First-principles data

We ran ωB97M-V//ωB97X-D3(BJ) on gaseous SiCp (name: (cyclopentadienyl)silicon) and found that its change in the cation's energy on relaxing from the neutral's geometry is -1.06 eV. When Zn in place of one Si atom 1.9 Å below the Si-terminated NbSi2(10-12) surface is calculated with rev-vdW-DF2 (remark: this method missed its lab check on pure metals), the substitution energy (Zn taken from solid Zn, Si returned to solid Si) is 1.35 eV and the segregation energy (from the like site 4.1 Å deep, negative if this site is favored) is 0.22 eV. When H interstitial near the amorphous HfO2/amorphous SiO2 interface (site in a-HfO2 at 3.8 Å from interface no. 1, bound to 1 O in the +1 state and to 3 Hf in the -1 state) is calculated with HSE06 (remark: one site in one model; a metastable level; this method missed its lab check), the transition level above valence band of amorphous HfO2 (0/-1) is 1.85 eV, the transition level below conduction band of amorphous HfO2 (0/-1) is 3.70 eV, the transition level above valence band of amorphous SiO2 (0/-1) is 2.62 eV and the transition level below conduction band of amorphous SiO2 (0/-1) is 4.85 eV. We ran r2SCAN on an In atom (bonded to 4 O; to 5 O without the defect; 2.72 Å from the defect) at an O vacancy (charge +2; the missing O was bonded to 1 In and 2 Ga; nearest metals Ga at 2.6 Å, In at 2.7 Å, Ga at 3.1 Å, Ga at 3.3 Å and Zn at 3.4 Å) in amorphous 1:4:1 indium-gallium-zinc oxide (remark: not checked against measurements; a learned potential made the glass; includes a lasting rearrangement of the glass; without the cell's charged background, about 0.2 eV higher per unit of positive charge; with the core hole its sign may differ) and found that its initial-state In 1s binding-energy shift (relative to its element's mean in the defect-free film) is 0.35 eV and its initial-state In 1s binding-energy shift (relative to the same atom without the defect) is 0.16 eV. When H interstitial in amorphous In-Ga-Zn-O (In:Ga:Zn = 4:2:3) (averaged across samples, EF at the CBM, relative to half the H2 energy) is calculated with r2SCAN (remark: a learned potential made the glass; the activation energy is too high, to judge by measurements), the lowest formation energy plus long-range migration barrier (charge +1) is -0.02 eV. We ran r2SCAN+rVV10 with PBEsol's Born charges and ε∞ on perovskite SrTiO3 with 7 Zr for Ti in 8 formula units (one quasi-random cell, stress-free, space group P-1, pseudocubic axes a ≤ b ≤ c, single domain at 0 K and fixed strain) (remark: this method missed its lab check; omits the quantum motion that keeps real SrTiO3 non-polar) and found that its mean static permittivity is 63.4, its static permittivity along a is 62.5, its static permittivity along b is 68.1 and its static permittivity along c is 59.5. We ran r2SCAN on cleavage fracture on (112) planes in MoSi2 in I4/mmm, tetragonal (C11b structure, cleaved between layers 0.67 Å apart, both surfaces Si-terminated) (remark: not checked against measurements) and found that its relaxed work of separation (both faces together, in the 1×1 cell) is 5.08 J/m², its rigid work of separation (both faces together, unrelaxed) is 5.64 J/m², its peak traction (in rigid separation) is 42.6 GPa, its opening at the peak traction is 0.67 Å and its rigid work of separation per broken bond is 0.72 eV. We ran r2SCAN+rVV10 on a free-standing ZrO2 slab (parent phase: monoclinic P21/c, orientation: (010), cation layers: 6) (with 1 adsorbed HCl per face in a 27 Å² surface unit cell) (remark: not checked against measurements) and found that its surface energy (mean of both faces, relative to the crystal and free HCl at 0 K) is 0.82 J/m², its energy relative to the bulk monoclinic (P21/c) phase and free HCl at 0 K is 229.4 meV per cation and its energy change from the bare film (per HCl taken up, negative if favorable) is -1.303 eV. We ran ωB97M-V without VV10//ωB97X-D3(BJ) on gaseous InMe2(GeH3) (name: (germyl)dimethylindium) (remark: not checked against measurements) and found that its mean static electronic polarizability is 15.3 Å³. When the dissociation of adsorbed SiBr2N(CH3)2 into adsorbed N(CH3)2 and SiBr2 on Si-terminated C49 TiSi2(021) (lattice parameters a < c < b) is calculated with RPBE//rev-vdW-DF2, the activation barrier from the adsorbed reactant is 0.43 eV. We ran PBEsol ΔSCF on r2SCAN+rVV10 geometries on a C atom (in C7H18NSi, which has no bond to the surface; bonded to 2 H and 2 C; one of 2 alike) of reacted trimethyl(pyrrolidino)silane (turned into C7H18NSi (with H from the slab, with no bond to the surface)) on TiN(111) with a complete O monolayer at the would-be N positions and 1/3 ML of H bound to O (adsorbed at a surface density of 1.08 × 10¹⁴ per cm²) (remark: not checked against measurements; an idealized termination; other products may be lower; the hole is probably overscreened in this small cell; a charge-transfer final state, so the main line may lie higher) and found that its core-level C 1s binding-energy shift (relative to C bonded to 2 H and 2 C in gaseous SiMe3(NC4H8), after adding the adsorbate-free surface's work function) is -0.42 eV. We ran r2SCAN on N segregated to the Ir(111)/Ru(0001) coherent interface (interfacial solute density of one atom per 0.77 nm², 1:1 surface cells in coincidence at 0°, ruthenium layer strained by 0.5% and 0.5%) (remark: not checked against measurements; an idealized interface, with no sites tried inside the Ru; the conductor would break within itself first) and found that its free-surface segregation energy from an interstitial site in bulk Ir (negative if bound) (solute on the Ru fracture surface) is -4.10 eV. We ran r2SCAN+rVV10//rev-vdW-DF2 on SiCl on Ni/Si-terminated NiSi(111) in the presence of preadsorbed chlorine (3.5 × 10¹⁴ atoms/cm²) (periodic surface cell of 1.16 square nanometres) (remark: the same calculation in rev-vdW-DF2 missed its lab check on clean surfaces) and found that its formation energy (against SiH4(g), HCl(g) and H2(g)) is -1.73 eV and its change in adsorption energy from the clean surface (positive if weaker) is 0.33 eV. We ran HSE06-D3(BJ) on r2SCAN+rVV10 geometries on a bilayer of α-In2Se3 (fourfold side up) on α-In2Se3 (fourfold side down) midway between AbBcA BaCcB and AbBcA CbAaC stacking (in-plane lattice strained -2% along both axes, site letters run upward, cations lowercase and anions uppercase) (remark: not checked against measurements; a layer's own planes slip at some shifts, so it may keep its form only by symmetry; sensitive to the layer spacing, which this method didn't relax) and found that its energy relative to AbBcA BaCcB stacking is 30.88 meV per unit cell. When a •N=Si2 center near the Si3N4 interface with polar GaN surfaces (3.3 Å into the amorphous Si3N4 from interface 2, the N face, (000-1), of GaN against Si3N4, total charge 0, reaction: N• + H2 → N-H + H) is calculated with r2SCAN (remark: one path at one site in one model; the released atom ends up bonded, not free; more than one step, with one saddle converged; not checked against measurements), the energy of the transition state relative to the neutral dangling bond alone and H2 in the gas is 0.67 eV. We ran harmonic transition-state theory on r2SCAN+rVV10//rev-vdW-DF2 on the dissociation of adsorbed Hacac into adsorbed acac and H on Rh(111) (Hacac: acetylacetone (enol), acac: acetylacetonate) (remark: the same calculation in rev-vdW-DF2 missed its lab check on barriers; the slab's lower magnetic state isn't used) and found that its log10 of the forward rate constant in s⁻¹ (200 °C) is 6.0, its log10 of the forward rate constant in s⁻¹ (300 °C) is 7.3, its log10 of the forward rate constant in s⁻¹ (400 °C) is 8.2, its log10 of the backward rate constant in s⁻¹ (300 °C, per site at unit coverages) is 4.3 and its log10 of the reaction probability per collision from the gas (300 °C) is 0.0. We ran r2SCAN+rVV10 on r2SCAN geometries on the recoil ejection of SiF from the surface of Si(100)-(2×1), with one H on each dimer atom, then modified (H replaced by F: 6.8 per nm²) (kick along the outward normal to the group SiF as a whole, which has 3 Si-Si bonds to the surface and whose Si lies 1.51 Å below the highest atom, 1.18 nm² cell at 0 K) (remark: the same calculation in r2SCAN missed its lab check on differences between elements' cohesive energies) and found that its frozen-atom removal energy (to take neutral SiF far away with every atom frozen) is 6.45 eV. We ran r2SCAN+rVV10 on a polar orthorhombic HfO2(111) thin film (space group Pca2_1) with aluminum (111) top and bottom electrodes shorted together (MFM stack with abrupt interfaces, single-domain FE of 6 cation layers, FCC aluminum strained to the FE lattice, P counted from nonpolar cubic fluorite) (remark: the same calculation in HSE06 missed its lab check) and found that its electron barrier (interface that the polarization points away from) is 1.29 eV, its electron barrier (interface that the polarization points toward) is 1.46 eV, its hole barrier (interface that the polarization points away from) is 3.67 eV and its hole barrier (interface that the polarization points toward) is 3.50 eV. We ran HSE06 on Pt on Al's site in CuAu-ordered GaAlAs2 in P-4m2 (an ordered alloy) and found that its highest stable charge is 1 e and its lowest stable charge is -2 e. When Al segregant at the O-terminated Rh(111)/SiO2(0001) coincidence interface (SiO2 as α-quartz) (one impurity atom per 0.81 nm², near-coincidence match of 13:4 surface cells, in-plane rotation 13.9°, misfit accommodated by straining SiO2 -1.5% and -1.5%) is calculated with r2SCAN (remark: this method missed its lab check; an idealized interface, with no sites tried inside the SiO2; a lower, rearranged form isn't counted; the host has moments that may be an artifact; the fracture surfaces are metastable; the bare oxygen-rich face may have a lower form), the Rice-Wang change in the work of separation per solute atom (negative if embrittling) (solute on the Rh fracture surface) is 1.66 eV and the change in the work of separation per area (solute on the Rh fracture surface) is 0.33 J/m². When the gas-phase dissociative ionization e⁻ + SnCl4(OH2) → SnCl3(OH2)⁺ + Cl + 2 e⁻ is calculated with B2GP-PLYP-D3(BJ)//ωB97X-D3(BJ) (remark: not checked against measurements), the thermochemical threshold energy at 0 K is 10.77 eV. We ran r2SCAN+rVV10 on the reaction O-H* + MoO2Cl2 → O-MoO2Cl* + HCl at a full inhibitor layer of pivalic acid (bound by tBuCOOH + OH* → C5H9O2* + H2O; 3.6 per nm²) on amorphous Al2O3 surface with an OH density of 7.2 nm⁻² (1.11 nm² periodic slab model) (remark: not checked against measurements; a higher saddle may lie on the way; from a constrained structure, not a true saddle; one patch of a glass that a learned potential made; the slab has a lower form; the true top may be higher) and found that its transition-state energy (relative to the separated reactants) is 2.27 eV and its activation barrier (from the adsorbed state) is 2.59 eV. We ran HSE06 on r2SCAN+rVV10 geometries on Bi-doped α-PbO2-type TiO2 (2 Bi_Ti + 1 V_O per 16 f.u.) (most favorable arrangement found, P1 symmetry, no external stress) (remark: not checked against measurements; the α-PbO2-type cell is partly reconstructed; the α-PbO2-type cell's phonons weren't tested) and found that its calculated band gap is 3.23 eV. We ran PBEsol on 12.5 cat% Al-doped polar orthorhombic HfO2 (Pca21) with charge-compensating vacancies on 3.12% of the oxygen sites and dopants sequentially filling neighboring cation layers perpendicular to the c axis (stress-free Hf28Al4O62 supercell, uniform polarization switching with interchange of the polar and nonpolar layers) (remark: not checked against measurements) and found that its switching barrier is 48.4 meV per formula unit, its energy of the reversed state relative to the start, with the dopants left in place is 36.5 meV per formula unit and its spontaneous polarization (half the charge switched along c) is 37.2 μC/cm².